Task: estimate the GGA-PBEsol result for the (100) surface of rutile MoO2 (space group P42/mnm) (6.9 Å film).
Answer: density of states within about 0.2 eV of the Fermi level 0.627 states/eV per atom, spin polarisation near the Fermi level 13.46 % and largest spin moment on one atom 0.515 μB

Q: What does DFT-LDA give for the (010) face of Ni2GeSi (space group Pmc21) (5.6 Å thick film)?
A: The density of states within about 0.2 eV of the Fermi level is 0.653 states/eV per atom.